Simulation summary

formula; space group; system; method; remark; result
the reaction Al(N(CH3)2)I2* → Al(N(CH3)2)I* + I* on Al/Sc-terminated Al3Sc(111); -; -; RPBE//rev-vdW-DF2; this method puts whole depositions too far uphill; surface reaction energy ΔE, each adsorbate in its own cell -0.25 eV
a free-standing (100) film of 6 cation layers cut from polar orthorhombic (Pca21) ZrO2; -; polar axis c, with 1 H2O taken up on each face per 26 Å² cell; r2SCAN+rVV10; not checked against measurements; "out-of-plane distance between metal-ion layers 1 and 2, numbered from each free surface and averaged over the two 2.639 Å; out-of-plane distance between metal-ion layers 2 and 3, numbered from each free surface and averaged over the two 2.646 Å; out-of-plane distance between metal-ion layers 3 and 4, numbered from each free surface and averaged over the two 2.643 Å"
the gas-phase dissociative electron attachment e⁻ + WOF4(OMe2) → WF4(OMe2) + O⁻; -; -; ωB97M-V//ωB97X-D3(BJ); not checked against measurements; thermodynamic energy threshold E_thr at 0 K 5.71 eV
Ru2Al3; I4/mmm, tetragonal; V_Ru–O complex, O in 5-fold Al coordination; DFT (r2SCAN); -; "Bader charge on O -1.87 e; Bader atomic volume of oxygen 12.6 Å3"